GeIn₄S₃ in No. 139 | r²SCAN | one-dimensional r.m.s. amplitude of vibration of indium atoms at 0 K 0.043 angstrom | one-dimensional r.m.s. amplitude of vibration of germanium atoms at 0 K 0.045 angstrom | one-dimensional r.m.s. amplitude of vibration of sulfur atoms at 0 K 0.058 angstrom
CoCuO₇P₂ in No. 1 | r2SCAN+U and HSE06 (remark: signs depend on the cell's orientation) | piezoelectric tensor component e31 0.27 C/m² | piezoelectric tensor component e32 -0.93 C/m² | piezoelectric tensor component e33 0.78 C/m² | piezoelectric tensor component e34 -0.02 C/m² | piezoelectric tensor component e35 0.11 C/m² | piezoelectric tensor component e36 -0.70 C/m²
BCa₂ClN₂ in No. 62, at a temperature of 600 K | r²SCAN | phonon thermal conductivity (κ_ph) 2.0 W m⁻¹ K⁻¹ | lattice thermal conductivity without isotope scattering 2.0 W m⁻¹ K⁻¹ | lattice thermal conductivity at a grain size of 100 nm 1.8 W m⁻¹ K⁻¹ | lattice thermal diffusivity α_L 0.92 mm²/s | C_V 2.19 MJ/(m³ K) | heat-capacity-weighted mean anharmonic linewidth relative to frequency (%) 3.8
BaNi(SeO4)2 in R-3 | r2SCAN+U | E above hull 21 meV/atom | density 4.90 g/cm³